rutile SnO2 in P42/mnm, interstitial Ni, charge +2, 2 unpaired electrons, no free-carrier scattering, averaged over directions by HSE06 (partly with r²SCAN force constants) + T-matrix and Boltzmann transport (remark: the same calculation in r2SCAN missed its lab check on dopants that give free carriers; the defect's scattering is probably a little low; leaves out scattering by the defect's spin or reorientation) → number density of defects degrading the 300 K lattice thermal conductivity by 10% 2.1e+19 per cm³, number density of defects degrading the 300 K lattice thermal conductivity by 50% 3e+20 per cm³